First-principles data

compound, space group, observed, theory, result
NbN, I41md, "NbN (δ, cubic, Fm-3m): band gap 0 eV (a metal, no gap)", PBEsol, calculated band-gap energy 0.30 eV
Co2NiSi6, "P-3m1, no. 164", -, PBE, unit-cell edge length a 3.800 angstrom; c lattice constant 9.369 angstrom; calculated density 4.891 g cm⁻³; average nearest-neighbor distance 2.310 angstrom